DFT results

r2SCAN meta-GGA gives CaY6SbS7 [F-43m] a ratio of the two largest principal plasma energies (smaller/larger) of 1, a flat-surface solar absorptance of 64 %, a luminous transmittance in daylight (200 nm film) of 11 %, a Q_LSP (−ε′/ε″) at 555 nm of 0.00, a reflectance at 555 nm of 10 % and a variation of reflectance R with polarisation at 555 nm of 0 points. r2SCAN meta-GGA predicts that LiZnGa [P6_3/mmc] has a ratio of the two largest principal plasma energies (smaller/larger) of 0.78, a flat-surface solar absorptance of 27 %, a luminous transmittance in daylight (10 nm film) of 19 %, a Q_LSP (−ε′/ε″) at 300 nm of 1.86, a reflectance at 300 nm of 78 % and a variation of reflectance R with polarisation at 300 nm of 9 points. r2SCAN+rVV10 predicts that BiSb2Te3 [P-3m1] (remark: only rough, in a semimetal) has a ratio of the two largest principal plasma energies (smaller/larger) of 1. r2SCAN meta-GGA gives HfSF [P213] (remark: only rough, in a semimetal) a ratio of the two largest principal plasma energies (smaller/larger) of 1. r2SCAN+rVV10 predicts that Ca3Y2Te3Se2 [R3m] (remark: only rough, in a semimetal) has a ratio of the two largest principal plasma energies (smaller/larger) of 1. r2SCAN+rVV10 predicts that Cu2Se3 [Fdd2] has a ratio of the two largest principal plasma energies (smaller/larger) of 0.68, a flat-surface solar absorptance of 55 %, a luminous transmittance in daylight (10 nm film) of 32 %, a Q_LSP (−ε′/ε″) at 633 nm of 0.00, a reflectance at 633 nm of 45 % and a variation of reflectance R with polarisation at 633 nm of 25 points. r2SCAN+rVV10 gives K2In2BiSb [C2/m] (remark: only rough, in a semimetal) a ratio of the two largest principal plasma energies (smaller/larger) of 0.60. r2SCAN+rVV10 predicts that Cu3Se4 [P-3m1] has a ratio of the two largest principal plasma energies (smaller/larger) of 0.94, a flat-surface solar absorptance of 45 %, a luminous transmittance in daylight (10 nm film) of 42 %, a Q_LSP (−ε′/ε″) at 633 nm of 0.40, a reflectance at 633 nm of 47 % and a variation of reflectance R with polarisation at 633 nm of 30 points. r2SCAN meta-GGA predicts that Hf2Ta2CN3 [R-3m] has a ratio of the two largest principal plasma energies (smaller/larger) of 1, a flat-surface solar absorptance of 22 %, a luminous transmittance in daylight (10 nm film) of 37 %, a Q_LSP (−ε′/ε″) at 532 nm of 1.93, a reflectance at 532 nm of 79 % and a variation of reflectance R with polarisation at 532 nm of 6 points. r2SCAN meta-GGA predicts that Hf2Ir [Fd-3m] has a ratio of the two largest principal plasma energies (smaller/larger) of 1, a flat-surface solar absorptance of 45 %, a luminous transmittance in daylight (10 nm film) of 24 %, a Q_LSP (−ε′/ε″) at 633 nm of 0.00, a reflectance at 633 nm of 55 % and a variation of reflectance R with polarisation at 633 nm of 0 points. r2SCAN meta-GGA gives Hf8C5 [R-3m] a ratio of the two largest principal plasma energies (smaller/larger) of 1, a flat-surface solar absorptance of 51 %, a luminous transmittance in daylight (200 nm film) of 0.00 %, a Q_LSP (−ε′/ε″) at 555 nm of 0.00, a reflectance at 555 nm of 44 % and a variation of reflectance R with polarisation at 555 nm of 5 points. r2SCAN meta-GGA gives Y7In3N2 [Cmmm] a ratio of the two largest principal plasma energies (smaller/larger) of 0.85, a flat-surface solar absorptance of 51 %, a luminous transmittance in daylight (10 nm film) of 25 %, a Q_LSP (−ε′/ε″) at 633 nm of 0.00, a reflectance at 633 nm of 52 % and a variation of reflectance R with polarisation at 633 nm of 9 points. r2SCAN meta-GGA gives Cu21OTe16 [P1] a ratio of the two largest principal plasma energies (smaller/larger) of 0.62, a flat-surface solar absorptance of 54 %, a luminous transmittance in daylight (10 nm film) of 64 %, a Q_LSP (−ε′/ε″) at 633 nm of 0.00, a reflectance at 633 nm of 25 % and a variation of reflectance R with polarisation at 633 nm of 6 points. r2SCAN meta-GGA predicts that Ca5Sm2Rh [R-3m] has a ratio of the two largest principal plasma energies (smaller/larger) of 0.96, a flat-surface solar absorptance of 38 %, a luminous transmittance in daylight (10 nm film) of 52 %, a Q_LSP (−ε′/ε″) at 633 nm of 0.74, a reflectance at 633 nm of 57 % and a variation of reflectance R with polarisation at 633 nm of 1 points. r2SCAN meta-GGA predicts that Ca2LaIr [Pnma] has a ratio of the two largest principal plasma energies (smaller/larger) of 0.96, a flat-surface solar absorptance of 46 %, a luminous transmittance in daylight (10 nm film) of 34 %, a Q_LSP (−ε′/ε″) at 633 nm of 0.16, a reflectance at 633 nm of 53 % and a variation of reflectance R with polarisation at 633 nm of 18 points. r2SCAN meta-GGA predicts that TiW2Os [F-43m] has a ratio of the two largest principal plasma energies (smaller/larger) of 1, a flat-surface solar absorptance of 36 %, a luminous transmittance in daylight (10 nm film) of 16 %, a Q_LSP (−ε′/ε″) at 633 nm of 0.18, a reflectance at 633 nm of 64 % and a variation of reflectance R with polarisation at 633 nm of 0 points.